## amorphous In-Zn mixed oxide with a molar In-to-Zn ratio of 1:2, O atom (bonded to 1 In and 3 Zn; 3.77 Å from the defect) at interstitial H (charge -1; as a hydroxyl; nearest metals Zn at 2.5 Å, In at 2.8 Å, Zn at 2.9 Å, Zn at 3.1 Å and In at 3.1 Å)
r²SCAN results
remark: such values missed their lab check; a learned potential made the glass; it may ionize in a larger cell; metals trap two of the electrons, and in HSE06 such forms are almost never as stable as charge +1
quadrupole coupling C_Q of ¹⁷O: 1.22 MHz
field-gradient asymmetry η: 0.69

## amorphous In-Ga mixed oxide with a molar In-to-Ga ratio of 1:5, O atom (bonded to 1 In and 2 Ga; 2.75 Å from the defect) at an O vacancy (charge +2; the missing O was bonded to 1 In and 2 Ga; nearest metals Ga at 1.9 Å, In at 2.2 Å, Ga at 2.3 Å, Ga at 3.2 Å and Ga at 3.3 Å)
HSE06 on r2SCAN geometries results
remark: such values missed their lab check; a learned potential made the glass
quadrupole coupling C_Q of ¹⁷O: 5.78 MHz

## amorphous Ga-Zn oxide (Ga:Zn = 1:5), O atom (bonded to 4 Zn; 3.55 Å from the defect) at interstitial H (charge -1; as H on metal; nearest metals Zn at 1.7 Å, Zn at 2.0 Å, Zn at 2.4 Å, Zn at 2.5 Å and Zn at 2.9 Å)
r²SCAN results
remark: such values missed their lab check; a learned potential made the glass; usually not the lowest form at this charge
quadrupole coupling C_Q of ¹⁷O: -1.90 MHz
field-gradient asymmetry η: 0.57

## In-Ga-Zn oxide (amorphous, 1:2:1 metal atomic ratio), O atom (bonded to 1 Ga and 3 Zn at 1.87 to 2.06 Å), defect-free, melt-quenched sample 7
HSE06 on r2SCAN geometries results
remark: such values missed their lab check; a learned potential made the glass
quadrupole coupling C_Q of ¹⁷O: -2.86 MHz

## In-Ga-Zn oxide (amorphous, 1:4:1 metal atomic ratio), O atom (bonded to 1 Ga and 3 Zn at 1.84 to 2.16 Å), defect-free, melt-quenched sample 8
r²SCAN results
remark: such values missed their lab check; a learned potential made the glass; the sign means little, as η is near 1
quadrupole coupling C_Q of ¹⁷O: -3.37 MHz
field-gradient asymmetry η: 0.95

## amorphous In-Ga-Zn oxide (In:Ga:Zn = 1:3:6), O atom (bonded to 1 In, 1 Ga and 2 Zn at 1.85 to 2.30 Å), defect-free, quenched sample 7
r²SCAN results
remark: such values missed their lab check; a learned potential made the glass
quadrupole coupling C_Q of ¹⁷O: -4.04 MHz
field-gradient asymmetry η: 0.24

## In-Ga-Zn oxide (amorphous, 3:2:1 metal atomic ratio), O atom (bonded to 3 In and 1 Zn; 3.02 Å from the defect) at an O vacancy (charge +2; the missing O was bonded to 1 In and 2 Ga; nearest metals Ga at 1.9 Å, Ga at 2.1 Å, In at 2.1 Å, In at 3.3 Å and Ga at 3.5 Å)
LAK on r2SCAN geometries results
remark: such values missed their lab check; a learned potential made the glass; includes a lasting rearrangement of the glass
quadrupole coupling C_Q of ¹⁷O: 3.31 MHz

## amorphous In-Ga-Zn oxide (In:Ga:Zn = 2:1:2), O atom (bonded to 1 In and 2 Ga; 2.79 Å from the defect) at two interstitial H from a split H2 (charge 0; as one H on metal and a hydroxyl; the metals nearest to either H are In at 1.9 Å, Zn at 2.4 Å, Zn at 2.4 Å, Zn at 2.5 Å and Zn at 2.5 Å)
LAK on r2SCAN geometries results
remark: such values missed their lab check; a learned potential made the glass; the sign means little, as η is near 1
quadrupole coupling C_Q of ¹⁷O: -4.66 MHz

## amorphous In-Zn mixed oxide with a molar In-to-Zn ratio of 5:1, O atom (neighbours In at 2.08 Å (which has 5 O), In at 2.12 Å (5 O), In at 2.21 Å (6 O), Zn at 2.25 Å (5 O); 3.72 Å from the defect) at an O vacancy holding two H (charge 0; as two H on metals; the missing O was bonded to 3 In; nearest metals In at 1.8 Å, In at 2.3 Å, In at 2.4 Å, In at 3.1 Å and In at 3.3 Å)
HSE06 on r2SCAN geometries results
remark: such values missed their lab check; a learned potential made the glass
quadrupole coupling C_Q of ¹⁷O: 4.53 MHz
field-gradient asymmetry η: 0.40

## In-Ga-Zn oxide (amorphous, 3:1:1 metal atomic ratio), O atom (bonded to 2 In and 1 Ga; 2.41 Å from the defect) at an O vacancy holding one H (charge +1; as H on metal; the missing O was bonded to 3 In and 1 Zn; nearest metals In at 2.1 Å, In at 2.2 Å, Zn at 2.2 Å, In at 2.4 Å and Ga at 2.9 Å)
r²SCAN results
remark: such values missed their lab check; a learned potential made the glass
quadrupole coupling C_Q of ¹⁷O: 6.30 MHz
field-gradient asymmetry η: 0.11

## amorphous In-Ga mixed oxide with a molar In-to-Ga ratio of 1:1, O atom (bonded to 2 In and 1 Ga; 2.83 Å from the defect) at an O vacancy holding two H (charge 0; as two H on metals; the missing O was bonded to 2 In and 2 Ga; nearest metals Ga at 2.2 Å, Ga at 2.2 Å, In at 2.3 Å, In at 2.8 Å and In at 3.4 Å)
r²SCAN results
remark: such values missed their lab check; a learned potential made the glass
quadrupole coupling C_Q of ¹⁷O: 5.58 MHz
field-gradient asymmetry η: 0.32

## amorphous In-Zn mixed oxide with a molar In-to-Zn ratio of 1:5, O atom (bonded to 1 In and 3 Zn at 1.98 to 2.44 Å), defect-free, melt-quenched sample 6
HSE06 on r2SCAN geometries results
remark: such values missed their lab check; a learned potential made the glass; the sign means little, as η is near 1
quadrupole coupling C_Q of ¹⁷O: -2.39 MHz

## amorphous Ga-Zn oxide (Ga:Zn = 1:1), O atom (bonded to 3 Ga; 3.64 Å from the defect) at interstitial H (charge -1; as a hydroxyl; nearest metals Zn at 2.5 Å, Ga at 2.5 Å, Zn at 2.5 Å, Ga at 2.6 Å and Ga at 3.0 Å)
HSE06 on r2SCAN geometries results
remark: such values missed their lab check; a learned potential made the glass; metals trap two of the electrons; includes a lasting rearrangement of the glass
quadrupole coupling C_Q of ¹⁷O: 5.51 MHz

## amorphous In-Zn mixed oxide with a molar In-to-Zn ratio of 2:1, O atom (bonded to 3 In and 1 Zn; 3.81 Å from the defect) at an O vacancy holding two H (charge 0; as two H on metals; the missing O was bonded to 4 In; nearest metals In at 1.7 Å, In at 2.4 Å, In at 2.4 Å, In at 2.8 Å and Zn at 3.7 Å)
r²SCAN results
remark: such values missed their lab check; a learned potential made the glass; includes a lasting rearrangement of the glass
quadrupole coupling C_Q of ¹⁷O: 2.07 MHz
field-gradient asymmetry η: 0.40

## In-Ga-Zn oxide (amorphous, 2:3:1 metal atomic ratio), O atom (of a hydroxyl; neighbours Ga at 2.03 Å (which has 6 O), Zn at 2.12 Å (5 O), In at 2.20 Å (6 O); H at 1.008 Å; 1.01 Å from the defect) at interstitial H (charge -1; as a hydroxyl; nearest metals Zn at 2.3 Å, Zn at 2.4 Å, In at 2.6 Å, Ga at 2.6 Å and Ga at 2.7 Å)
HSE06 on r2SCAN geometries results
remark: such values missed their lab check; a learned potential made the glass; metals trap two of the electrons, and in HSE06 such forms are almost never as stable as charge +1; includes a lasting rearrangement of the glass
quadrupole coupling C_Q of ¹⁷O: -3.54 MHz
field-gradient asymmetry η: 0.51

## amorphous InGaZnO₄, O atom (bonded to 3 Ga; 3.43 Å from the defect) at interstitial H (charge -1; as H on metal; nearest metals Zn at 1.6 Å, In at 1.9 Å, Zn at 2.5 Å, Ga at 3.5 Å and Ga at 3.5 Å)
HSE06 on r2SCAN geometries results
remark: such values missed their lab check; a learned potential made the glass; usually not the lowest form at this charge
quadrupole coupling C_Q of ¹⁷O: 4.00 MHz

## amorphous Ga-Zn oxide (Ga:Zn = 5:1), O atom (bonded to 3 Ga; 2.81 Å from the defect) at an O vacancy with one H 2.2 Å away (charge -1; as H on metal; the missing O was bonded to 2 Ga and 1 Zn; the metals nearest to the vacant site are Ga at 1.4 Å, Ga at 1.6 Å, Zn at 2.4 Å, Ga at 2.7 Å and Zn at 3.1 Å)
r²SCAN results
remark: such values missed their lab check; a learned potential made the glass; metals trap two of the electrons
quadrupole coupling C_Q of ¹⁷O: 5.30 MHz
field-gradient asymmetry η: 0.37

## amorphous In₂O₃, O atom (bonded to 4 In at 2.11 to 2.33 Å), defect-free, melt-quenched sample 7
r²SCAN results
remark: such values missed their lab check; a learned potential made the glass
quadrupole coupling C_Q of ¹⁷O: 2.34 MHz
field-gradient asymmetry η: 0.68

## amorphous In-Ga mixed oxide with a molar In-to-Ga ratio of 1:2, O atom (bonded to 3 Ga at 1.83 to 2.13 Å), defect-free, melt-quenched sample 7
r²SCAN results
remark: such values missed their lab check; a learned potential made the glass
quadrupole coupling C_Q of ¹⁷O: 5.66 MHz
field-gradient asymmetry η: 0.61

## amorphous In-Ga oxide (In:Ga = 2:1), O atom (bonded to 2 In and 2 Ga; 2.89 Å from the defect) at an O vacancy holding two H (charge +2; as one H on metal and a hydroxyl; the missing O was bonded to 1 In and 2 Ga; nearest metals Ga at 1.8 Å, Ga at 2.0 Å, In at 2.6 Å, In at 3.3 Å and In at 3.3 Å)
HSE06 on r2SCAN geometries results
remark: such values missed their lab check; a learned potential made the glass; includes a lasting rearrangement of the glass
quadrupole coupling C_Q of ¹⁷O: -2.78 MHz

## amorphous In-Ga mixed oxide with a molar In-to-Ga ratio of 3:1, O atom (bonded to 4 In; to 3 In without the defect; 3.26 Å from the defect) at an O vacancy with one H 3.6 Å away (charge -1; as H on metal; the missing O was bonded to 3 In and 1 Ga; the metals nearest to the vacant site are Ga at 1.3 Å, In at 1.7 Å, In at 2.6 Å, In at 2.6 Å and In at 3.7 Å)
r²SCAN results
remark: such values missed their lab check; a learned potential made the glass; metals trap two of the electrons, and in HSE06 such forms are almost never as stable as charge +1
quadrupole coupling C_Q of ¹⁷O: -2.92 MHz
field-gradient asymmetry η: 0.51

## In-Ga-Zn oxide (amorphous, 1:1:4 metal atomic ratio), O atom (bonded to 4 Zn; 3.17 Å from the defect) at an O vacancy with one H 2.1 Å away (charge -1; as H on metal; the missing O was bonded to 1 Ga and 2 Zn; the metals nearest to the vacant site are Ga at 1.5 Å, Zn at 1.6 Å, Zn at 1.9 Å, Ga at 3.3 Å and Zn at 3.4 Å)
LAK on r2SCAN geometries results
remark: such values missed their lab check; a learned potential made the glass; it may ionize in a larger cell; metals trap two of the electrons, and in HSE06 such forms are almost never as stable as charge +1
quadrupole coupling C_Q of ¹⁷O: 1.33 MHz

## amorphous In-Ga-Zn oxide (In:Ga:Zn = 4:1:1), O atom (neighbours In at 2.12 Å (which has 6 O), In at 2.15 Å (4 O), In at 2.22 Å (6 O), In at 2.33 Å (5 O); 2.38 Å from the defect) at an O vacancy (charge 0; the missing O was bonded to 4 In; nearest metals In at 1.6 Å, In at 1.9 Å, In at 2.0 Å, In at 2.7 Å and In at 3.6 Å)
HSE06 on r2SCAN geometries results
remark: such values missed their lab check; a learned potential made the glass
quadrupole coupling C_Q of ¹⁷O: 2.72 MHz
field-gradient asymmetry η: 0.63

## amorphous Ga-Zn oxide (Ga:Zn = 2:1), O atom (bonded to 3 Ga at 1.81 to 2.13 Å), defect-free, quenched sample 7
HSE06 on r2SCAN geometries results
remark: such values missed their lab check; a learned potential made the glass; the sign means little, as η is near 1
quadrupole coupling C_Q of ¹⁷O: -4.04 MHz

## amorphous In-Zn mixed oxide with a molar In-to-Zn ratio of 1:3, O atom (bonded to 3 In and 1 Zn; to 2 In and 2 Zn without the defect; 3.19 Å from the defect) at an O vacancy holding one H (charge -1; as H on metal; the missing O was bonded to 3 In and 1 Zn; nearest metals In at 1.6 Å, In at 2.0 Å, Zn at 2.3 Å, In at 2.7 Å and In at 3.6 Å)
HSE06 on r2SCAN geometries results
remark: such values missed their lab check; a learned potential made the glass; it may ionize in a larger cell; metals trap two of the electrons, and in HSE06 such forms are almost never as stable as charge +1
quadrupole coupling C_Q of ¹⁷O: 2.50 MHz

## In-Ga-Zn oxide (amorphous, 5:1:6 metal atomic ratio), O atom (bonded to 1 In and 3 Zn; to 1 In and 2 Zn without the defect; 3.93 Å from the defect) at interstitial H (charge +1; as a hydroxyl; nearest metals Zn at 2.2 Å, In at 2.5 Å, Zn at 2.5 Å, In at 2.5 Å and In at 2.6 Å)
HSE06 on r2SCAN geometries results
remark: such values missed their lab check; a learned potential made the glass
quadrupole coupling C_Q of ¹⁷O: -3.19 MHz

## amorphous Ga-Zn mixed oxide with a molar Ga-to-Zn ratio of 1:2, O atom (bonded to 1 Ga and 3 Zn; 3.11 Å from the defect) at an O vacancy holding one H (charge -1; as H on metal; the missing O was bonded to 4 Zn; nearest metals Zn at 1.8 Å, Zn at 1.8 Å, Zn at 2.0 Å, Zn at 2.2 Å and Ga at 3.1 Å)
HSE06 on r2SCAN geometries results
remark: such values missed their lab check; a learned potential made the glass; it may ionize in a larger cell; metals trap two of the electrons, and in HSE06 such forms are almost never as stable as charge +1
quadrupole coupling C_Q of ¹⁷O: 4.17 MHz

## amorphous Ga₂O₃, O atom (bonded to 3 Ga at 1.78 to 2.00 Å), defect-free, melt-quenched sample 5
HSE06 on r2SCAN geometries results
remark: such values missed their lab check; a learned potential made the glass
quadrupole coupling C_Q of ¹⁷O: 5.47 MHz

## amorphous In-Ga-Zn oxide (In:Ga:Zn = 1:1:2), O atom (bonded to 1 In, 1 Ga and 1 Zn; 2.97 Å from the defect) at an O vacancy holding two H (charge +2; as one H on metal and a hydroxyl; the missing O was bonded to 1 In, 1 Ga and 2 Zn; nearest metals Zn at 2.0 Å, Zn at 2.0 Å, In at 2.2 Å, Ga at 2.4 Å and Zn at 3.4 Å)
HSE06 on r2SCAN geometries results
remark: such values missed their lab check; a learned potential made the glass
quadrupole coupling C_Q of ¹⁷O: 5.56 MHz

## In-Ga-Zn oxide (amorphous, 2:1:3 metal atomic ratio), O atom (bonded to 1 In and 4 Zn; 2.83 Å from the defect) at interstitial H (charge -1; as H on metal; nearest metals Zn at 1.7 Å, Zn at 1.9 Å, Zn at 2.5 Å, Zn at 2.8 Å and Zn at 3.1 Å)
LAK on r2SCAN geometries results
remark: such values missed their lab check; a learned potential made the glass; usually not the lowest form at this charge; includes a lasting rearrangement of the glass
quadrupole coupling C_Q of ¹⁷O: 1.67 MHz

## amorphous In-Ga-Zn oxide (In:Ga:Zn = 10:1:1), O atom (bonded to 2 In and 1 Zn; 2.80 Å from the defect) at interstitial H (charge -1; as H on metal; nearest metals In at 1.8 Å, Zn at 2.2 Å, In at 2.8 Å, In at 3.2 Å and In at 3.2 Å)
LAK on r2SCAN geometries results
remark: such values missed their lab check; a learned potential made the glass; usually not the lowest form at this charge; includes a lasting rearrangement of the glass
quadrupole coupling C_Q of ¹⁷O: 4.53 MHz

## amorphous In-Zn mixed oxide with a molar In-to-Zn ratio of 1:1, O atom (bonded to 1 In and 3 Zn; 3.93 Å from the defect) at interstitial H (charge -1; as a hydroxyl; nearest metals Zn at 2.5 Å, Zn at 2.5 Å, In at 2.6 Å, In at 2.9 Å and In at 3.1 Å)
r²SCAN results
remark: such values missed their lab check; a learned potential made the glass; it may ionize in a larger cell; metals trap two of the electrons, and in HSE06 such forms are almost never as stable as charge +1; includes a lasting rearrangement of the glass
quadrupole coupling C_Q of ¹⁷O: -0.66 MHz
field-gradient asymmetry η: 0.67